Computed values

InGaZnO4 in the amorphous state, In atom (bonded to 5 O; to 6 O without the defect; 2.50 Å from the defect) at an O vacancy holding two H (charge +2; as one H on metal and a hydroxyl; the missing O was bonded to 3 In and 1 Zn; nearest metals Zn at 1.7 Å, In at 2.2 Å, In at 2.3 Å, In at 2.5 Å and Zn at 3.0 Å)
functional: HSE06 on r2SCAN geometries
remark: such values missed their lab check, which had only other elements; a learned potential made the glass
QCC C_Q for In-115: 193 MHz